Computed values

- Hf3W2Si3 in P6_3/mcm: PBEsol density 12.55 g/cm³, mean distance to the nearest neighbour 2.643 Å, lattice constant a 7.620 Å, lattice constant c 5.196 Å, mean distance from the Hf site to its 15 nearest neighbours 3.059 Å
- trigonal Se, -2.25% [11-20] uniaxial strain: MACE-MPA-0+D3(BJ) (machine-learned potential) (remark: doubtful: it relaxed to a cell whose proportions differ from the given one's by over 8%; without LO-TO splitting) highest zone-center phonon 203 cm⁻¹; vs experimental value: unstrained Se (trigonal, P3121): highest zone-centre phonon 237 cm⁻¹ (A1 Raman)
- Sc4InN5 in C2/m, under uniaxial strain of +2% in the [100] direction, other dimensions fixed: PBEsol mean distance to the nearest neighbour 2.220 Å, shortest distance from Sc to its first shell of neighbours 2.199 Å, longest distance from Sc to its first shell of neighbours 2.280 Å
- LuGa2AlO6 in R3, R3-type order, 100% pairs of dissimilar atoms: PBE energy relative to the R3 order with 46% unlike pairs -7.463 meV/atom
- NaSb3O9 in P6/mmm, +2% (0001) biaxial strain, out-of-plane dimension fixed: PBE (remark: doubtful) density of states within about 0.4 eV of the Fermi level 0.537 states/eV per atom, energy relative to the unstrained cell 11.89 meV/atom
- LuGaYN3 in Imm2: RPBE electron effective mass 0.34 electron masses
- BaFe2ZrO6 in R3: CHGNet 0.3.0 (machine-learned potential) volume 13.0 Å³ per atom
- Sn2SiGeO8 in Cmmm, external pressure of 8 GPa: PBEsol longest distance from Si to its first shell of neighbours 1.831 Å, change in volume -3.246 %